Crystal; Space group; System; Theory; Remark; Energy relative to the Pmm2 order [meV/atom]
Al2In2NPAs2; Aem2; -; PET-OMAD-S (machine-learned potential); -; -30.86
MnFe3B4; Cm; -; HISS; doubtful: it includes the strain energy of another functional's geometry; 4.295
orthorhombic MgZnHg2SeTe3; Amm2, #38; -; DFT-HSE06; -; 1.017
monoclinic MoCu3RuNi3; Cm, #8; -; DFT-HSE06; doubtful: it includes the strain energy of another functional's geometry; -91.30
monoclinic CaSnCd2O4; Pm, #6; -; DFT-r2SCAN; doubtful: it includes the strain energy of another functional's geometry; 36.67
orthorhombic Ga2Al2AsSb3; Pmm2, #25; ordered variant in Pm; DFT-PBEsol; -; 0.929
monoclinic In4AsSb3; Pc, #7; -; DFT-HSE06; doubtful: it includes the strain energy of another functional's geometry; -0.315
tetragonal AlGaSSe2; P43, #78; -; vdW-DF-cx; doubtful: it includes the strain energy of another functional's geometry; 1.886